First-principles data

Q: What does optB88-vdW on rev-vdW-DF2 geometries give for an ordered monolayer of the thiol C12H26S (R-SH → RS* + H*, R = dodecyl, H* on a surface anion) on bare monoclinic HfO2(-111) (2.29 molecules per nm², 1 per cell) (remark: not checked against measurements)?
A: The reaction energy per molecule (from the uncoated surface and the gas, negative if favourable) is -2.89 eV.

Q: What does DFT-r2SCAN give for a Mn dopant on a Zn site in GaInZnO4 (space group #160)?
A: The distance from the Mn atom to its nearest neighbour, O (charge 0) is 2.03 Å and the displacement of the Mn atom from the lattice site (charge 0) is 0.02 Å.

Task: estimate the DFT-HSE06 result for a Ge dopant on a Si site paired with a B dopant on a Si site in alpha-quartz SiO2 (space group #154) (charge +1, spin 1, about C1 symmetry, nucleus: O with 2 Si at 1.59 to 1.63 Å, 2.6 Å from the atom with the most spin) (remark: HSE06, which gave the structure, may spread the hole too far).
Answer: principal ¹⁷O hyperfine value (smallest in size) 2.30 MHz, principal ¹⁷O hyperfine value (middle in size) 2.35 MHz, principal ¹⁷O hyperfine value (largest in size) -11.6 MHz and core-polarization part of the isotropic ¹⁷O hyperfine coupling 3.77 MHz

Q: What does RPBE//r2SCAN+rVV10 give for the reaction H2O(g) → O(surface) + H2(g) on Ru(10-10) surface carrying 26.2 adsorbed oxygen atoms per nm², with no termination before adsorption (0.92 nm² cell) (remark: r2SCAN+rVV10 missed its lab check; a rebuilt layer, which a real surface needn't reach; r2SCAN+rVV10's magnetism here may be an artefact)?
A: The mean reaction energy (from zero up to this coverage) is 1.10 eV.